Calculated properties

CrB-type YSi | r2SCAN+rVV10 | heat of formation -0.93 eV per atom; vs experiment: formation enthalpy -135 kJ/mol, or -0.698 eV/atom (298 K)
tetragonal Ga4GeAs2Te (I-42m) | HSE06+D3 | heat of formation -0.30 eV per atom
tetragonal Y2BiO2 (I4/mmm) | DFT (r2SCAN) | heat of formation -2.94 eV per atom
hexagonal Ba10Ge7O3 (P-6m2) | r2SCAN+rVV10 | heat of formation -1.32 eV per atom
cubic Sc3MgC (Pm-3m) | DFT (r2SCAN) | heat of formation -0.40 eV per atom
Y3HgS (Pnma) | DFT (r2SCAN) | heat of formation -1.18 eV per atom
cubic Au3TiTe4 (P-43m) | r2SCAN+rVV10 | heat of formation -0.30 eV per atom
monoclinic Ti3MoB4 (Pm) | DFT (r2SCAN) | heat of formation -0.88 eV per atom
trigonal Fe7Co2 (P-3m1) | DFT (r2SCAN) | heat of formation -0.11 eV per atom
hexagonal PbTaSe2 (P-6m2) | DFT (r2SCAN) | heat of formation -0.69 eV per atom
zinc-blende AlP (F-43m) | hybrid DFT (HSE06) | heat of formation -0.74 eV per atom; vs experiment: formation enthalpy -164.4 kJ/mol (zincblende, 298.15 K)
tetragonal ZrCo2Si2 (I4/mmm) | DFT (PBEsol) | heat of formation -0.89 eV per atom